First-principles data

BaPt<sub>3</sub>In<sub>4</sub> (space group P4/mmm) by r²SCAN -> resistivity × MFP, worst axis 22.0 ×10⁻¹⁶ Ω m²
BaMg<sub>6</sub>Tl<sub>2</sub> (space group P4/mmm) by r²SCAN -> resistivity × MFP, worst axis 17.4 ×10⁻¹⁶ Ω m²
Pd<sub>2</sub>VSe<sub>6</sub> (space group C2/m) by r2SCAN+rVV10 -> resistivity × MFP, worst axis 46.0 ×10⁻¹⁶ Ω m², spin polarisation of the current 15 %
MnNiRhPt (space group Pmmm) by r²SCAN -> resistivity × MFP, worst axis 12.1 ×10⁻¹⁶ Ω m², spin polarisation of the current -4 %
La<sub>2</sub>Cu<sub>2</sub>In (space group Pbam) by r²SCAN -> resistivity × MFP, worst axis 30.2 ×10⁻¹⁶ Ω m²
La2Cu15Zn2 (space group R-3m) by r²SCAN -> resistivity × MFP, worst axis 16.2 ×10⁻¹⁶ Ω m²
CoPd<sub>2</sub>Cu (space group R-3m) by r²SCAN -> resistivity × MFP, worst axis 11.4 ×10⁻¹⁶ Ω m², spin polarisation of the current 27 %
NiPd<sub>4</sub>Cu (space group P4/mmm) by r²SCAN -> resistivity × MFP, worst axis 11.8 ×10⁻¹⁶ Ω m², spin polarisation of the current 20 %
Y<sub>3</sub>Mg<sub>3</sub>RhPt<sub>2</sub> (space group P-62m) by r²SCAN -> resistivity × MFP, worst axis 31.4 ×10⁻¹⁶ Ω m²
TiVMoMn (space group P4mm) by r²SCAN -> resistivity × MFP, worst axis 56.0 ×10⁻¹⁶ Ω m²
LaCo6Sn4 (space group P-6m2) by r²SCAN -> resistivity × MFP, worst axis 30.2 ×10⁻¹⁶ Ω m², spin polarisation of the current 89 %
Mn2Al (space group Cmcm) by r²SCAN -> resistivity × MFP, worst axis 13.6 ×10⁻¹⁶ Ω m², spin polarisation of the current -38 %
La<sub>7</sub>BCl<sub>12</sub> (space group R-3) by r2SCAN+rVV10 -> resistivity × MFP, worst axis 301 ×10⁻¹⁶ Ω m², spin polarisation of the current 92 %
Y<sub>3</sub>CoIn<sub>3</sub>Si<sub>2</sub> (space group P-62m) by r²SCAN -> resistivity × MFP, worst axis 39.6 ×10⁻¹⁶ Ω m²
Cu<sub>3</sub>Au<sub>4</sub>Al<sub>2</sub> (space group C2/m) by r²SCAN -> resistivity × MFP, worst axis 9.40 ×10⁻¹⁶ Ω m²
ScMn<sub>4</sub>Si<sub>2</sub> (space group P4<sub>2</sub>/mnm) by r²SCAN -> resistivity × MFP, worst axis 41.0 ×10⁻¹⁶ Ω m²
La<sub>2</sub>MgPt<sub>3</sub>Sn<sub>4</sub> (space group P-4m2) by r²SCAN -> resistivity × MFP, worst axis 31.7 ×10⁻¹⁶ Ω m²
Ti<sub>2</sub>Ni<sub>2</sub>Cu<sub>2</sub>InGa (space group P-4m2) by r²SCAN -> resistivity × MFP, worst axis 20.2 ×10⁻¹⁶ Ω m²
Sc<sub>6</sub>IrZn<sub>5</sub> (space group Cmmm) by r²SCAN -> resistivity × MFP, worst axis 20.6 ×10⁻¹⁶ Ω m²
In7Bi3 (space group Cmmm) by r2SCAN+rVV10 -> resistivity × MFP, worst axis 16.5 ×10⁻¹⁶ Ω m²
ZrAg<sub>3</sub>In (space group Cmcm) by r²SCAN -> resistivity × MFP, worst axis 35.2 ×10⁻¹⁶ Ω m²
ZnMn<sub>3</sub>N<sub>2</sub> (space group P6<sub>3</sub>/mmc) by r²SCAN -> resistivity × MFP, worst axis 33.3 ×10⁻¹⁶ Ω m²
Nb2NiB3 (space group Fmmm) by r²SCAN -> resistivity × MFP, worst axis 28.4 ×10⁻¹⁶ Ω m²
CrNi<sub>12</sub>Sb<sub>3</sub> (space group P4/mmm) by r²SCAN -> resistivity × MFP, worst axis 30.6 ×10⁻¹⁶ Ω m², spin polarisation of the current 30 %
Sc<sub>2</sub>GeSe (space group Pmmn) by r²SCAN -> resistivity × MFP, worst axis 68.7 ×10⁻¹⁶ Ω m²
Y<sub>2</sub>AuZn (space group P4/mmm) by r²SCAN -> resistivity × MFP, worst axis 30.1 ×10⁻¹⁶ Ω m²
Ni<sub>4</sub>GaSn (space group Pmc2<sub>1</sub>) by r²SCAN -> resistivity × MFP, worst axis 34.4 ×10⁻¹⁶ Ω m²
Sr<sub>2</sub>MgRh<sub>3</sub>Zn<sub>4</sub> (space group P-4m2) by r²SCAN -> resistivity × MFP, worst axis 28.0 ×10⁻¹⁶ Ω m²
BaCa<sub>3</sub>Zn<sub>3</sub> (space group R-3m) by r²SCAN -> resistivity × MFP, worst axis 34.8 ×10⁻¹⁶ Ω m², spin polarisation of the current 14 %
CaIn2Bi (space group I-4m2) by r2SCAN+rVV10 -> resistivity × MFP, worst axis 20.4 ×10⁻¹⁶ Ω m²
Zr<sub>3</sub>NiIr<sub>2</sub>In<sub>2</sub>Al (space group Amm2) by r²SCAN -> resistivity × MFP, worst axis 83.9 ×10⁻¹⁶ Ω m²
ZrTi<sub>2</sub>Ni<sub>9</sub> (space group R3m) by r²SCAN -> resistivity × MFP, worst axis 51.6 ×10⁻¹⁶ Ω m²